{"formula": "Si: the Si(001) surface with 4 Cl added and 2 Si removed, structure 72a804", "xc": "DFT (r2SCAN)", "energy from the start [eV]": -0.92}